Simulation summary

Crystal & Symmetry & Functional & ε$_{s}$ \\
\hline
AuRhS$_{2}$ & R$\bar{3}$m, no. 166 & r2SCAN & 12.8 \\